DFT results

compound	symmetry	system	theory	Seebeck coefficient at 300 K (doping 1e+18 per cm³) [μV/K]	Seebeck coefficient at 300 K (doping 1e+19 per cm³) [μV/K]	Seebeck coefficient at 300 K (doping 1e+20 per cm³) [μV/K]	Seebeck coefficient at 300 K (doping 1e+21 per cm³) [μV/K]
Ca2GaTaO6	P21/c	electrons	HSE06 + SOC	-596	-399	-216	-100